Calculated properties

formula & space group & system & functional & remark & result & observed \\
\hline
SrBF$_{4}$I & F$\bar{4}$3m & - & PBE & - & volume 18.4 Å3/atom & - \\
InAg & P4/mmm & +3% (110) biaxial strain & PBEsol & - & DOS within ~0.2 eV of E$_{F}$ 0.340 states/eV per atom; mean Fermi velocity ⟨v$_{F}$⟩ 12.18 10⁵ m/s; elastic strain energy 8.492 meV atom⁻¹; average in-plane stress (tensile positive) 2.350 GPa & - \\
zinc-blende HgSe & F-43m & on the lattice of CdSe & PBE0 & doubtful: the run may have ended in a false, metastable or unconverged electronic or spin state & calculated bandgap energy 0.66 eV & unstrained HgSe (F-43m): band gap 0.0 eV (zero-gap material) \\
NiPtMn$_{2}$ & Pmmm & +0.5% (001) biaxial strain & r²SCAN & doubtful & DOS within ~0.2 eV of E$_{F}$ 1.289 states/eV per atom; mean Fermi velocity ⟨v$_{F}$⟩ 2.189 10⁵ m/s & - \\
TaYO$_{4}$ & C2/c & - & PBEsol & - & relative energy E$_{rel}$ (reference: Pmn21 ordering) 54.98 meV atom⁻¹ & - \\
ordered Cd$_{0.5}$Zn$_{0.5}$Te & P3m1 & +1.5% (0001) biaxial strain & PBEsol & - & lattice strain Δd/d$_{0}$ of the (0001) planes -0.960 % & - \\
HfVO4 & R-3m & - & HSE03 & - & largest local magnetic moment (spin contribution) 1.197 μ_B & - \\
MnNbSi & P$\bar{6}$2m & +3% (0001) biaxial strain & WC & - & total magnetic moment per atom 0.20 μB per atom & - \\